First-principles data

Formula & Space group & Functional & Result \\
\hline
LiRaYO3 & Cmcm & hybrid DFT (HSE06) & calculated band gap 4.60 eV \\
CsU(PO4)2 & C2/m & r2SCAN+U & elastic constant (C44) 13.0 GPa; elastic constant (C55) 11.2 GPa; elastic constant (C66) 19.7 GPa; elastic constant (C15) -6.6 GPa; elastic constant (C25) -4.8 GPa; elastic constant (C35) -2.7 GPa \\